crystal	symmetry	case	theory	remark	result
chalcopyrite CuGaS2	I-42d	Zr substituting for Cu, 1 in 8	DFT (LDA)	doubtful: the moment doesn't fit the electron count, so bands are partly filled on this k-mesh	M$_{tot}$ per cell 1.564 μ_B; largest single-site spin moment (m$_{max}$) 0.511 μ_B
Mn2AgAuCu2Al2	P-4m2	-	DFT (PBEsol)	-	largest single-site spin moment (m$_{max}$) 3.525 μ_B; magneto-crystalline anisotropy energy per atom (positive values indicate an easy axis) 0.011 meV/atom; MCA energy density (+ easy axis, − easy plane) 0.120 MJ/m³; orbital magnetic moment of the most magnetic element 0.004 μ_B; MnAuCuAl–MnAgCuAl mixing energy (F$\bar{4}$3m endmembers as reference) 1.701 meV/atom
orthorhombic Cs$_2$WOBr$_3$Cl$_2$	Fmm2	-	DFT (r2SCAN)	doubtful: the average over energy may be far from the value at the Fermi level itself, and can even change the other way	DOS within ~0.4 eV of E$_F$ 0.292 states/eV per atom
Ta$_3$WMn$_2$	-	(101)-oriented film, ≈12-Å-thick layer, film plane {310} in the underlying cubic frame, outermost Mn exchanged for Cr	PBEsol+DMFT	-	maximum long-time d-shell magnetic moment in the paramagnetic phase 3.241 μ_B; instantaneous d-shell moment (maximum over sites) 3.579 μ_B
cubic K$_2$LaO$_6$I	Fm$\bar{3}$m	N$_{\mathrm{O}}$ center, 4.17% N substitution	r2SCAN+D3(BJ)	-	M$_{tot}$ per cell 1 μ_B; largest single-site spin moment (m$_{max}$) 0.540 μ_B
orthorhombic BaMgAuSiGe	C222$_1$	-	DFT (r2SCAN)	-	average volume per atom 22.6 Å³ per atom
monoclinic BaInTaO$_5$	C2/c	-	DFT (PBEsol)	without LO-TO splitting	ω$_{max}$(Γ) 855 1/cm
PbF3	-	(001) film, about 9 Å thick, with Cl for the outermost F	DFT (r2SCAN)	-	ionization potential (IP) 8.23 eV